First-principles data

compound; symmetry; functional; result
CsLaSeS; R3m; r²SCAN+rVV10; "mean net atomic charge of Cs from Bader analysis 0.78 e; mean net atomic charge of La from Bader analysis 1.89 e; mean net atomic charge of Se from Bader analysis -1.31 e; mean net atomic charge of S from Bader analysis -1.36 e"
Mg4In3Sn2; #2; r2SCAN; "imaginary part of the dielectric constant due to interband transitions at 0.5 eV 190; imaginary part of the dielectric constant due to interband transitions at 0.75 eV 101; imaginary part of the dielectric constant due to interband transitions at 1 eV 61; imaginary part of the dielectric constant due to interband transitions at 1.25 eV 39; imaginary part of the dielectric constant due to interband transitions at 1.5 eV 31; imaginary part of the dielectric constant due to interband transitions at 2 eV 25"